Simulation summary

| compound | symmetry | functional | remark | top optical phonon [cm⁻¹] |
|---|---|---|---|---|
| gallium niobate | I-4m2, No. 119 | r²SCAN | without LO-TO splitting | 679 |